Computed values

Formula, Case, Method, Remark, Isotropic average Tr(A)/3 of the ⁶⁹Ga hyperfine tensor [MHz], ⁶⁹Ga principal hyperfine coupling (smallest in magnitude) [MHz], ⁶⁹Ga hyperfine tensor eigenvalue of second-largest magnitude [MHz], ⁶⁹Ga hyperfine tensor eigenvalue of greatest magnitude [MHz]
a-InGaZnO4 at a low density of 5.24 g/cm³, "Ga atom (neighbours O at 1.84, 1.87 and 1.96 Å; nearest metal Ga at 3.03 Å; 1.75 Å from the defect) with the most spin in its sphere at an O vacancy (charge +1; the missing O was bonded to 2 Ga and 1 Zn; nearest metals Ga at 1.8 Å, Zn at 2.1 Å, Ga at 2.7 Å, Zn at 3.1 Å and Zn at 3.6 Å)", LAK on r²SCAN geometries, not checked against measurements; a learned potential made the glass; the isotropic part lacks core polarization; this form is never the stable one in HSE06, 2768, 2690, 2690, 2925
amorphous Ga-Zn-O with Ga:Zn = 1:1, "Ga atom (neighbours O at 1.81, 1.81, 1.85 and 1.86 Å; nearest metal Zn at 2.86 Å; 4.75 Å from the defect) at an O vacancy (charge +1; the missing O was bonded to 1 Ga and 2 Zn; nearest metals Ga at 1.8 Å, Zn at 2.1 Å, Zn at 2.2 Å, Ga at 2.9 Å and Ga at 3.3 Å)", LAK on r²SCAN geometries, not checked against measurements; a learned potential made the glass; the isotropic part lacks core polarization; this form is never the stable one in HSE06, 100, 94.0, 94.0, 112